* Mg₅ZnO₆ (P6̄m2, hexagonal), neutral oxygen-site vacancy (site 2 of 4), calculated in a cell of 36 atoms: DFT-r2SCAN average outward displacement of the defect's nearest neighbors 0.022 Å, max. displacement of host atoms 0.073 Å